## As3PTe3Y8 [R-3m]
r²SCAN+rVV10 results
volume: 27.5 Å³/atom